First-principles data

r2SCAN+rVV10 predicts that CoAl(110) on a NaF(001) (rock salt type) substrate has an interlayer distance at the interface of 2.27 Å.